Calculations on ordered ZnSiAs1.5P0.5 [C2] with DFT (PBEsol) yield a formation energy of -0.20 eV/atom. With vdW-DF-C09, we obtain for Co2BiAsS2 [P21] (remark: doubtful: it includes the strain energy of another functional's geometry) a formation energy of -0.42 eV/atom. Calculations on Ti2HfS6 [P-31m] with r2SCAN+D3(BJ) yield a formation energy of -1.67 eV/atom. Calculations on Cs2FeH4 [I4/mmm] with SevenNet-0 (machine-learned potential) yield a formation energy of -0.02 eV/atom.